According to GGA-PBEsol, Ga3La3Pd2Rh (P-62m) has a formation energy of -0.83 eV per atom.

According to r2SCAN0, LaFeO3 (P4mm) has a magnetic moment of 0.00 μB per atom. Measurements on LaFeO3 (orthorhombic perovskite, Pnma) find a saturation moment per atom of 0.0088 μB (single crystal, in a saturating field, weak ferromagnetic moment of canted antiferromagnet, bulk).